{"formula": "SrZnSn intermetallic", "sg": "P63/mmc", "xc": "DFT-r2SCAN", "stiffness coefficient c11 [GPa]": 113, "stiffness coefficient c12 [GPa]": 23.3, "stiffness coefficient c13 [GPa]": 21.2, "stiffness coefficient c33 [GPa]": 53.9, "stiffness coefficient c44 [GPa]": 29.3}
{"formula": "Gd5Ru2 intermetallic", "sg": "C2/c", "xc": "DFT-r2SCAN", "stiffness coefficient c11 [GPa]": 86.4, "stiffness coefficient c12 [GPa]": 43.3, "stiffness coefficient c13 [GPa]": 45.5, "stiffness coefficient c22 [GPa]": 85.5, "stiffness coefficient c23 [GPa]": 49.2, "stiffness coefficient c33 [GPa]": 88.6}
{"formula": "PdAl", "sg": "R-3", "xc": "DFT-r2SCAN", "stiffness coefficient c11 [GPa]": 283, "stiffness coefficient c12 [GPa]": 112, "stiffness coefficient c13 [GPa]": 104, "stiffness coefficient c33 [GPa]": 287, "stiffness coefficient c44 [GPa]": 55.3, "stiffness coefficient c14 [GPa]": 11.8}
{"formula": "Ca2In3Si2 (calcium indium silicide)", "sg": "C2/m", "xc": "DFT-r2SCAN", "stiffness coefficient c11 [GPa]": 96.0, "stiffness coefficient c12 [GPa]": 33.2, "stiffness coefficient c13 [GPa]": 25.5, "stiffness coefficient c22 [GPa]": 94.7, "stiffness coefficient c23 [GPa]": 28.6, "stiffness coefficient c33 [GPa]": 82.8}